Calculated properties

pristine Mo(110) slab, band of the in-plane vibration of H bonded to three Mo (mixed with the up-and-down vibration of H bonded to three Mo; the higher in wavenumber of 2 such; one mode per cell) at the reacting site after the step SiHMe3 → SiMe3* + H*, 1.1 nm² cell
functional: r²SCAN+rVV10
remark: such values missed their lab check in r2SCAN+rVV10; the product may have lower forms
harmonic wavenumber: 835 1/cm
harmonic frequency of the deuterated isotopologue (D replacing H): 591 1/cm

β-Si3N4(0001) with 6.0 NH2/nm² and 6.0 NH/nm², band of the bend of NH bonded to Ru and Si (the lower in wavenumber of 2 such; one mode per cell) at the reacting site after the step N-H* + RuCp2 → N-Ru(C5H5)* + CpH, 1.5 nm² cell
functional: HSE06-D3(BJ)
remark: such values missed their lab check in r2SCAN+rVV10; the product may have lower forms; less sure, as it couples to atoms that were held
harmonic wavenumber: 735 1/cm

ZnTe, Al_Zn center, charge +1, Td symmetry, local vibrational mode: the only one, 3-fold degenerate
functional: HSE06 at r²SCAN's lattice
harmonic vibrational frequency (64-site supercell, single k-point): 311 1/cm

HfO2 (Pca21), nearest-neighbor Y_Hf–C_O pair, charge 0, at a 4-fold site of O, C1 symmetry, local vibrational mode: the only one, mainly a stretch of O-C
functional: HSE06 at r²SCAN's lattice
remark: its lab check passed, but had no case like this
harmonic wavenumber: 963 1/cm

3C-SiC (F-43m), C on Si's site next to interstitial H, 3C polytype, charge 0, C3v symmetry, local vibrational mode: the 2nd highest of 5, a bend or wag of H across its bond to C, 2-fold degenerate
functional: HSE06 at r²SCAN's lattice
remark: may lie within the host's longitudinal optical band
harmonic wavenumber: 1003 1/cm

hydroxylated α-cristobalite SiO2(101) (single silanols, 4.9 OH/nm²), band of the wag of CH2 bonded to two C (mixed with the bend of CH bonded to two C and Ru; the higher in wavenumber of 2 such; one mode per cell) at the reacting site after the step Ru(chd)(CO)3 → Ru(chd)(CO)2* + CO (chd = 1,3-cyclohexadiene), 1.6 nm² cell
functional: r²SCAN+rVV10
remark: such values missed their lab check in r2SCAN+rVV10; the product may have lower forms
harmonic wavenumber: 1333 1/cm
harmonic frequency of the deuterated isotopologue (D replacing H): 1043 1/cm

pristine Ir(111) slab, band of the bend of IrH bonded to 9 Ir (the lower in wavenumber of 2 such; one mode per cell) at the reacting site after the step GeH4 → GeH3* + H*, 1.0 nm² cell
functional: rev-vdW-DF2
remark: such values missed their lab check in r2SCAN+rVV10; the product may have lower forms
harmonic wavenumber: 383 1/cm

2H-WS2, nearest-neighbor Ta_W–N_S pair, 2H polytype, at the measured lattice, charge -1, Cs symmetry, local vibrational mode: the 3rd highest of 4
functional: r²SCAN
harmonic wavenumber: 573 1/cm
localised-mode wavenumber in the harmonic approximation for ¹⁵N rather than ¹⁴N on the defect's N site: 554 1/cm

pristine Ta(110) slab, band of the bend of CH bonded to two C and two Ta (mixed with the C-C stretch of CH bonded to two C and two Ta; the 6th highest in wavenumber of 9 such; 3 modes per cell) at the reacting site after the step RuCp2 → Ru(C5H5)* + C5H5*, 1.2 nm² cell
functional: GGA-PBEsol
remark: such values missed their lab check in r2SCAN+rVV10; the product may have lower forms
intensity-weighted mean harmonic frequency: 860 1/cm

hydroxylated α-Al2O3(0001), with 15.3 bridging OH per nm², band of the Hf-O stretch of OH bonded to Hf (one mode per cell) at the reacting site after the step O-H* + O-Hf(OH)3* → (O)2Hf(OH)2* + H2O (earlier: HfCl4 binds at O-H and loses Cl as HCl, then H2O replaces the grafted group's Cl with OH, releasing HCl (three times)), 1.4 nm² cell
functional: rev-vdW-DF2
remark: such values missed their lab check in r2SCAN+rVV10; the product may have lower forms
harmonic wavenumber: 605 1/cm

p(2×2) buckled-dimer reconstruction of clean Ge(100), band of the symmetric C-H stretch of CH3 bonded to N (the lower in wavenumber of 2 such; one mode per cell) at the reacting site after the step Hf(NEtMe)4 → Hf(NEtMe)3* + NEtMe*, 1.3 nm² cell
functional: GGA-PBEsol
remark: another conformer than in r2SCAN+rVV10; the product may have lower forms
harmonic wavenumber: 2865 1/cm

pristine Ru(0001) slab, band of the C-C stretch of CH bonded to two C and Ru (mixed with the bend of CH bonded to two C and Ru; the 2nd highest in wavenumber of 5 such; 2 modes per cell) at the reacting site after the step RuCp2 → Ru(C5H5)* + C5H5*, 1.0 nm² cell
functional: r²SCAN+rVV10
remark: such values missed their lab check in r2SCAN+rVV10; the product may have lower forms
intensity-weighted mean harmonic frequency: 1300 1/cm
harmonic frequency of the deuterated isotopologue (D replacing H): 1245 1/cm

wurtzite GaN (P63mc), In on Ga's site next to Si on Ga's site, charge +1, C1 symmetry, local vibrational mode: the 3rd highest of 7, mainly a stretch of N-Si
functional: PBEsol at r²SCAN's lattice
remark: may lie within the host's longitudinal optical band
harmonic wavenumber: 753 1/cm

fluorite CaF2, H_i center, charge -1, Oh symmetry, local vibrational mode: the only one, 3-fold degenerate
functional: HSE06 at r²SCAN's lattice
harmonic wavenumber: 969 1/cm

bare MgO(100), band of the umbrella of CH3 bonded to Si (2 modes per cell) at the reacting site after the step SiMe3(NMe2) → SiMe3* + NMe2*, 1.4 nm² cell
functional: rev-vdW-DF2
remark: such values missed their lab check in r2SCAN+rVV10; the product may have lower forms
intensity-weighted mean harmonic frequency: 1242 1/cm

a-InGaZnO4 with 6.9 surface OH sites per nm², band of the symmetric Si-O stretch of O bonded to Ga and Si (mixed with the Ga-O stretch of O bonded to Ga and Si; one mode per cell) at the reacting site after the step O-H* + O-SiH2(NHtBu)* → (O)2SiH2* + tBuNH2 (earlier: SiH2(NHtBu)2 binds at O-H and loses NHtBu as tBuNH2), 1.2 nm² cell
functional: r²SCAN+rVV10
remark: such values missed their lab check in r2SCAN+rVV10; one small patch, and a learned potential made the glass; the product may have lower forms
harmonic wavenumber: 957 1/cm
harmonic frequency of the deuterated isotopologue (D replacing H): 955 1/cm

AlN, nearest-neighbor Sc_Al–B_Al pair, charge 0, C1 symmetry, local vibrational mode: the 2nd highest of 2, mostly of atoms other than the defect's B, in a phonon gap
functional: RPBE at r²SCAN's lattice
remark: its lab check passed, but had no case like this
harmonic wavenumber: 595 1/cm

diamond(100)-(2×1), with one H on each dimer atom, band of the C-H stretch of CH bonded to three C (16 modes per cell), 1.0 nm² cell
functional: rev-vdW-DF2
intensity-weighted mean harmonic frequency: 2936 1/cm

molybdenite (MoS2) (P63/mmc), nearest-neighbor W_Mo–N_S pair, 2H polytype, at the measured lattice, charge -1, Cs symmetry, local vibrational mode: the highest of 4
functional: HSE
harmonic wavenumber: 609 1/cm

cubic Y2O3 (Ia-3), nearest-neighbor N_O–Al_Y pair, charge -1, C1 symmetry, local vibrational mode: the only one found about its light atoms
functional: r²SCAN
remark: its lab check passed, but had no case like this; may lie within the host's longitudinal optical band
harmonic wavenumber: 651 1/cm
localised-mode wavenumber in the harmonic approximation for ¹⁵N rather than ¹⁴N on the defect's N site: 648 1/cm

ZnO, nearest-neighbor Cu_Zn–Al_Zn pair, charge 0, C1 symmetry, local vibrational mode: the highest of 7, mainly a stretch of O-Al
functional: HSE06 at r²SCAN's lattice
remark: its lab check passed, but had no case like this; the structure may be metastable in r2SCAN
harmonic wavenumber: 769 1/cm

(OH + H)/Si(100)-(2×1) with one pair on every dimer and all pairs oriented alike along the row, band of the antisymmetric Mo-O stretch of O bonded to Mo and Si (mixed with the Si-O stretch of O bonded to Mo and Si; one mode per cell) at the reacting site after the step O-H* + O-MoO2Cl* → (O)2MoO2* + HCl (earlier: MoO2Cl2 binds at O-H and loses Cl as HCl), 1.2 nm² cell
functional: rev-vdW-DF2
remark: the product may have lower forms
harmonic wavenumber: 607 1/cm

zinc-blende GaAs (F-43m), C on As's site next to Sn on Ga's site, charge 0, C3v symmetry, local vibrational mode: the highest of 2, 2-fold degenerate
functional: HSE06 at r²SCAN's lattice
harmonic vibrational frequency (64-site supercell, single k-point): 573 1/cm

InP, nearest-neighbor Sn_In–P_In pair, charge +1, Cs symmetry, local vibrational mode: the 7th highest of 11, mostly of atoms other than the defect's P, in a phonon gap
functional: r²SCAN
remark: its lab check passed, but had no case like this
harmonic wavenumber: 267 1/cm